When the elementary step SiCl<sub>4</sub>* → SiCl<sub>3</sub>* + Cl* on NiSi(111) (Ni/Si termination) precovered with 1.9 ethylcyclopentadienyl (EtCp) per nm² (1.54 nm² surface supercell) is calculated with harmonic transition-state theory on r2SCAN+rVV10//rev-vdW-DF2 (remark: the same calculation in rev-vdW-DF2 missed its lab check on clean surfaces' barriers; may be too fast, as any rise to the separated fragments isn't counted), the log10 k<sub>f</sub>(200 °C) in s⁻¹ is 6.0, the log10 k<sub>f</sub>(300 °C) in s⁻¹ is 7.1, the log10 k<sub>f</sub>(400 °C) in s⁻¹ is 7.9 and the log10 γ (reaction probability per gas-phase collision with the surface, no blocking by the layer, 300 °C) is -4.9.

We ran harmonic transition-state theory on rev-vdW-DF2 on the reaction Ru(cyclo[C(C(CH3)2)CHCHC(CH3)CHCH])* → Ru* + cyclo[C(C(CH3)2)CHCHC(CH3)CHCH]* on Ru(0001) (remark: this method missed its lab check on barriers; an adsorbate's ring lies on the surface, and has nearly left its metal; the barrier may be too low, as DFT didn't follow the whole path) and found that its log10 k<sub>f</sub>(200 °C) in s⁻¹ is 7.6, its log10 k<sub>f</sub>(300 °C) in s⁻¹ is 8.3 and its log10 k<sub>f</sub>(400 °C) in s⁻¹ is 8.8.

We ran harmonic transition-state theory on RPBE//rev-vdW-DF2 on the surface reaction HfBr<sub>2</sub>* + H* ⟶ HfBr* + HBr* on the Hf/N-terminated HfN(100) slab (remark: a lower path, on which other bonds change too, may exist; freeing the products takes more than this barrier; a reactant or product has no intact minimum) and found that its log₁₀(k<sub>1</sub>/s⁻¹), forward step, per site with θ = 1 for each adsorbed reactant, T = 200 °C is -21.8, its log₁₀(k<sub>1</sub>/s⁻¹), forward step, per site with θ = 1 for each adsorbed reactant, T = 300 °C is -15.7 and its log₁₀(k<sub>1</sub>/s⁻¹), forward step, per site with θ = 1 for each adsorbed reactant, T = 400 °C is -11.3.

When the cleavage of SiH<sub>2</sub>Cl<sub>2</sub>* into SiH<sub>2</sub>Cl* and Cl* on the (100) face of Co/Si-terminated CoSi predosed with 0.6 iPr-dad per square nanometre (1.56 nm² cell, iPr-dad: 1,4-diisopropyl-1,4-diazabutadiene) is calculated with harmonic transition-state theory on rev-vdW-DF2 (remark: this method missed its lab check on clean surfaces' barriers; an adsorbed state may be short-lived; the barrier may be far too high, as the path may not begin at the reactant's lowest pose), the log10 k<sub>f</sub>(200 °C) in s⁻¹ is 7.5, the log10 k<sub>f</sub>(300 °C) in s⁻¹ is 8.4 and the log10 k<sub>f</sub>(400 °C) in s⁻¹ is 9.1.

When the splitting of surface-bound WBr5 into adsorbed WBr4 and one bromine adatom on the silicon-terminated (112) face of tetragonal WSi2 precovered with 6.4 chlorine atoms per square nanometer (slab area 1.24 × 10⁻¹⁴ cm² per cell) is calculated with harmonic transition-state theory on RPBE//rev-vdW-DF2 (remark: the surface itself rearranges; the layer rearranges into a higher form than its reference, and a lower one may exist; the layer has a lower arrangement that the search missed; may include a further rebuilding of the surface; may be too fast, as any rise to the separated fragments isn't counted; the reactant is unbound in this method, so this means little), the log10 k<sub>f</sub>(200 °C) in s⁻¹ is 12.3, the log10 k<sub>f</sub>(300 °C) in s⁻¹ is 12.3 and the log10 k<sub>f</sub>(400 °C) in s⁻¹ is 12.3.

We ran harmonic transition-state theory on rev-vdW-DF2 on Rh(chd)(ads) → Rh(ads) + chd(ads) on Rh(100) (chd: 1,3-cyclohexadiene) (remark: this method missed its lab check on barriers; the barrier may be far too high, as the path may not begin at the reactant's lowest pose; DFT didn't follow the whole path) and found that its log10 k<sub>f</sub>(200 °C) in s⁻¹ is -3.0, its log10 k<sub>f</sub>(300 °C) in s⁻¹ is -0.1, its log10 k<sub>f</sub>(400 °C) in s⁻¹ is 1.9 and its lg(k<sub>rev</sub>/s⁻¹) at 300 °C, site-normalised, unit coverages is -1.1.

When CH<sub>3</sub>CHC(ads) → CH<sub>2</sub>CHC(ads) + H(ads) on the Ir(100) surface is calculated with harmonic transition-state theory on r2SCAN+rVV10//rev-vdW-DF2 (remark: the same calculation in rev-vdW-DF2 missed its lab check on barriers), the log10 k<sub>f</sub>(200 °C) in s⁻¹ is 7.1, the log10 k<sub>f</sub>(300 °C) in s⁻¹ is 8.0, the log10 k<sub>f</sub>(400 °C) in s⁻¹ is 8.7 and the lg(k<sub>rev</sub>/s⁻¹) at 300 °C, site-normalised, unit coverages is 4.3.

We ran harmonic transition-state theory on optB88-vdW//rev-vdW-DF2 on SiCl<sub>4</sub>(ads) → SiCl<sub>3</sub>(ads) + Cl(ads) on Mo<sub>3</sub>Si(110) (Si termination, O precoverage 8.9 nm⁻²) (1.35 nm² surface supercell) (remark: the same calculation in rev-vdW-DF2 missed its lab check on clean surfaces' barriers; the layer has a lower arrangement that the search missed; the layer rearranges into a higher form than its reference, and a lower one may exist) and found that its log10 k<sub>f</sub>(200 °C) in s⁻¹ is -1.7, its log10 k<sub>f</sub>(300 °C) in s⁻¹ is 0.7, its log10 k<sub>f</sub>(400 °C) in s⁻¹ is 2.4 and its log10 γ (reaction probability per gas-phase collision with the surface, no blocking by the layer, 300 °C) is -9.9.

We ran harmonic transition-state theory on RPBE//rev-vdW-DF2 on the reaction MoH2Cp2* + O* → MoH2(cyclo[CCHCHCHCH])(Cp)* + OH* on Mo(110) precovered with 6.8 O per nm² (1.75 nm² cell) (remark: an adsorbate's ring lies on the surface, and has nearly left its metal; may be too fast, as any rise to the separated fragments isn't counted) and found that its log₁₀(k<sub>1</sub>/s⁻¹), forward step, per site with θ = 1 for each adsorbed reactant, T = 200 °C is -3.3, its log₁₀(k<sub>1</sub>/s⁻¹), forward step, per site with θ = 1 for each adsorbed reactant, T = 300 °C is -0.5 and its log₁₀(k<sub>1</sub>/s⁻¹), forward step, per site with θ = 1 for each adsorbed reactant, T = 400 °C is 1.6.

When the dissociation of adsorbed SiHI<sub>2</sub> to adsorbed SiHI and I on Sc/Si-terminated ScSi(010) (unit cell with c < a < b) is calculated with harmonic transition-state theory on rev-vdW-DF2 (remark: this method missed its lab check on barriers; the saddle has no imaginary mode on a rigid slab; a reactant or product has no intact minimum; further bonds break past the saddle), the log10 k<sub>f</sub>(200 °C) in s⁻¹ is 12.2, the log10 k<sub>f</sub>(300 °C) in s⁻¹ is 12.2 and the log10 k<sub>f</sub>(400 °C) in s⁻¹ is 12.3.

When hydrogen transfer from adsorbed SiH<sub>3</sub>Br to the Si-terminated HfSi(210) surface (b < c < a setting) to form adsorbed SiH<sub>2</sub>Br is calculated with harmonic transition-state theory on r2SCAN+rVV10//rev-vdW-DF2 (remark: the same calculation in rev-vdW-DF2 missed its lab check on barriers; it probably has a faster way to split), the log10 k<sub>f</sub>(200 °C) in s⁻¹ is 9.4, the log10 k<sub>f</sub>(300 °C) in s⁻¹ is 10.1, the log10 k<sub>f</sub>(400 °C) in s⁻¹ is 10.6, the lg(k<sub>rev</sub>/s⁻¹) at 300 °C, site-normalised, unit coverages is 10.4 and the log10 of the reactive sticking probability at 300 °C is 0.0.

We ran harmonic transition-state theory on rev-vdW-DF2 on decomposition of adsorbed CH<sub>3</sub>C to adsorbed CH<sub>3</sub> and adsorbed atomic carbon on Si/Ti-terminated Ti<sub>5</sub>Si<sub>3</sub>(0001) (remark: this method missed its lab check on barriers; the program warned about an electronic state; the barrier may be far too high, as the top wasn't joined to the reactant; no saddle, as the path falls straight to the products) and found that its log10 k<sub>f</sub>(200 °C) in s⁻¹ is 3.3, its log10 k<sub>f</sub>(300 °C) in s⁻¹ is 4.8 and its log10 k<sub>f</sub>(400 °C) in s⁻¹ is 5.9.